First-principles data

According to PBEsol ΔSCF on r2SCAN+rVV10 geometries, a surface Mo atom (bonded to H, O and 10 Mo, and to C of the adsorbate; 1.0 Å below the adsorbate-free surface's top heavy atom) beside intact adsorbed AlEt3 on half-monolayer (2×1) phase of O in triply coordinated sites on Mo(110) (θ = 0.89 nm⁻²) (remark: its lab check passed, but had no case like this; at best metastable, as a reacted form is lower) has an EB(Mo 3d5/2) (EF = 0, calibrated to one experimental line) of 228.10 eV and a ΔBE(Mo 3d5/2) vs. the substrate peak of 0.20 eV.